Calculated properties

Compound & Space group & Theory & Result & measured \\
\hline
orthorhombic BaNiF$_{4}$ & Cmc2$_{1}$ & r2SCAN+U & ρ 5.17 g/cm3 & - \\
orthorhombic WCr$_{2}$Si$_{6}$ & Fmmm & r²SCAN & ρ 6.84 g/cm3; formation energy ΔE$_{cp}$ relative to the most competing phases 32 meV atom⁻¹; cohesive energy of the solid 5.02 eV/atom; DOS at the Fermi level 0.07 per eV per atom & - \\
SrHgSn & P3m1 & r²SCAN & ρ 7.30 g/cm3; cohesive energy of the solid 2.46 eV/atom; DOS at the Fermi level 0.32 per eV per atom & - \\
monoclinic FeNiSb$_{4}$ & P2/m & r²SCAN & ρ 7.99 g/cm3; formation energy ΔE$_{cp}$ relative to the most competing phases 41 meV atom⁻¹; cohesive energy of the solid 3.31 eV/atom; DOS at the Fermi level 0.25 per eV per atom & Fe0.5Ni0.5Sb2 (alloy, loellingite, Pnnm): density 8.12 g/cm³ \\
tetragonal Sr$_{2}$Cu$_{3}$O$_{4}$Cl$_{2}$ & I4/mmm & r²SCAN & ρ 4.39 g/cm3; formation energy ΔE$_{cp}$ relative to the most competing phases 19 meV atom⁻¹; cohesive energy of the solid 4.43 eV/atom & - \\
tetragonal Zr$_{4}$PbBi & I4mm & r²SCAN & ρ 9.12 g/cm3; formation energy ΔE$_{cp}$ relative to the most competing phases 11 meV atom⁻¹; cohesive energy of the solid 5.01 eV/atom; DOS at the Fermi level 0.86 per eV per atom & - \\
Heusler Co$_{2}$MnSi & - & r²SCAN & ρ 7.66 g/cm3; formation energy ΔE$_{cp}$ relative to the most competing phases -122 meV atom⁻¹; cohesive energy of the solid 4.83 eV/atom; DOS at the Fermi level 0.28 per eV per atom & - \\
L12 Fe$_{3}$Al & Pm$\bar{3}$m & r²SCAN & ρ 6.68 g/cm3; cohesive energy of the solid 4.57 eV/atom; DOS at the Fermi level 0.38 per eV per atom & Fe3Al (Fm-3m): density 6.7 g/cm³ \\
ScZrCoSi2 & C2/m & r²SCAN & ρ 5.25 g/cm3; cohesive energy of the solid 5.62 eV/atom; DOS at the Fermi level 0.433 per eV per atom & - \\
RbCoO2 & P4/nmm & r2SCAN+rVV10 & ρ 4.87 g/cm3; formation energy ΔE$_{cp}$ relative to the most competing phases 31 meV atom⁻¹; cohesive energy of the solid 4.33 eV/atom & RbCoO2 (orthorhombic, Pbca): density 4.46 g/cm³ (powder, directly measured, not X-ray density) \\
GdPaPt2 & P21/m & r²SCAN & ρ 14.26 g/cm3; formation energy ΔE$_{cp}$ relative to the most competing phases -16 meV atom⁻¹; cohesive energy of the solid 6.59 eV/atom; DOS at the Fermi level 0.91 per eV per atom & - \\
rhombohedral La$_{2}$Cu$_{5}$Zn$_{12}$ & R$\bar{3}$m & r²SCAN & ρ 7.74 g/cm3; cohesive energy of the solid 2.63 eV/atom; DOS at the Fermi level 0.39 per eV per atom & - \\
tetragonal CaRh$_{2}$Ge$_{2}$ & I4/mmm & r²SCAN & ρ 7.27 g/cm3; formation energy ΔE$_{cp}$ relative to the most competing phases -110 meV atom⁻¹; cohesive energy of the solid 5.01 eV/atom; DOS at the Fermi level 0.27 per eV per atom & - \\
monoclinic MnCr$_{2}$TeS$_{3}$ & Cm & r²SCAN & ρ 4.62 g/cm3; formation energy ΔE$_{cp}$ relative to the most competing phases 80 meV atom⁻¹; cohesive energy of the solid 3.93 eV/atom & - \\
tetragonal Zr$_{4}$SiSb$_{2}$ & I4/mcm & GGA-PBE & ρ 6.71 g/cm3; formation energy ΔE$_{cp}$ relative to the most competing phases 67 meV atom⁻¹; cohesive energy of the solid 5.71 eV/atom; DOS at the Fermi level 0.91 per eV per atom & - \\
rhombohedral Na$_{2}$RhCdIn & R3m & r2SCAN+rVV10 & ρ 6.19 g/cm3; formation energy ΔE$_{cp}$ relative to the most competing phases 129 meV atom⁻¹; cohesive energy of the solid 2.53 eV/atom; DOS at the Fermi level 0.41 per eV per atom & - \\